First-principles data

DFT-PBEsol predicts that a Ga(Zn) center (site 1 of 3) in Mg3S5SeZn3 in P3m1 (1 in 12) has a lattice constant a of 3.939 Å, a lattice constant c of 19.28 Å, a mean distance from the doped site to its 4 nearest neighbours of 2.442 Å and a change in volume per atom of 0.893 %.